Calculated properties

Within ωB97X-D3(BJ), gaseous MgH(NMe2) (name: (dimethylamido)hydridomagnesium) is found to have a Mg-H distance (center to ligand) of 1.696 Å, a Mg-N distance of 1.897 Å and a H-Mg-N angle of 180 degrees. Within ωB97X-D3(BJ), gaseous MgH2⁻ (doublet, anion of: magnesium dihydride) (remark: the ion is at best metastable) is found to have a Mg-H distance (center to ligand) of 1.787 Å and a H-Mg-H angle of 124 degrees. gaseous MgH(OMe)⁻ (doublet, anion of: hydrido(methoxo)magnesium) was studied in ωB97X-D3(BJ), where its Mg-H distance (center to ligand) equals 1.778 Å, its Mg-O distance equals 1.866 Å and its H-Mg-O angle equals 122 degrees. gaseous MgH(OEt)⁺ (doublet, cation of: ethoxohydridomagnesium) was studied in ωB97X-D3(BJ), where its Mg-H distance (center to ligand) equals 1.655 Å, its Mg-O distance equals 1.968 Å and its H-Mg-O angle equals 179 degrees. Within ωB97X-D3(BJ), gaseous MgH(vinyl)⁻ (doublet, anion of: hydrido(vinyl)magnesium) is found to have a Mg-H distance (center to ligand) of 1.784 Å, a Mg-C distance (center to ligand) of 2.146 Å and a C-Mg-H angle of 120 degrees.